tetragonal Ag1 Cd1 Cu1 Si1 Te4 in I-4, +0.8% isotropic strain within the (001) plane by HSE06 → strain normal to the (001) plane -0.944 %
tetragonal Co3 Ni1 in I4/mmm, at 2 gigapascals by PBEsol → density 9.485 g/cm³, mean distance to the nearest neighbour 2.438 Å, mean distance from the Co site to its first shell of neighbours 2.551 Å